First-principles data

## bare GaN(10-10), etch step (*N)2(*NH)GaF → the surface without it + GaF(g) (GaF leaving; once the site has reacted with 1 HF), 0.99 nm² cell
r²SCAN+rVV10 results
remark: it's only for a move to another site; the saddle may be that of another motion; so low a frequency is only rough
lower bound on the imaginary frequency of the transition state: 30 1/cm

## MgO(111) after hydroxylation, with a bridging OH density of 13.1 nm⁻², etch step *Mg + *OH + HCl(g) + H2O(g) → *Mg-Cl + H2O(g) + H2O(g) (HCl turning OH into H2O, with H2O as the proton's relay), A_cell = 0.91 nm²
r²SCAN+rVV10 results
remark: the saddle covers only a later part of the step; the saddle may be that of another motion; so low a frequency is only rough
lower bound on the imaginary frequency of the transition state: 39 1/cm

## β-Si3N4(0001) with 6.0 NH2 and 6.0 NH per nm², etch step (*N)2(*NH)Zr(NH2) + HF(g) + H2O(g) → (*N)2(*NH)ZrF + H2O(g) + NH3(g) (HF replacing NH2, with H2O as the proton's relay; Zr in place of the reacting Si atom; the site also has a dative bond to *NH), 1.50 nm² cell
r²SCAN+rVV10 results
remark: the saddle covers only a later part of the step; the saddle may be that of another motion; so low a frequency is only rough
lower bound on the imaginary frequency of the transition state: 66 1/cm

## bare anatase TiO₂(101), reaction Zr(NMe2)4 → Zr(NMe2)3* + NMe2* (dissociative adsorption), A_cell = 1.16 nm²
r²SCAN+rVV10 results
remark: crowded by its periodic images; the saddle covers only a later part of the step; so low a frequency is only rough
lower bound on the imaginary frequency of the transition state: 27 1/cm